The (11-20) surface plane of ScY2N3 [P-3m1] (10.0 Å thick) was studied in r²SCAN+SOC, where its ionization energy equals 3.09 eV.
A (100) film of PdZrSb2 (about 8 Å thick (on the ordered crystal's own axes), with Sn for the outermost Sb) was studied in LDA, where its electron work function equals 4.24 eV.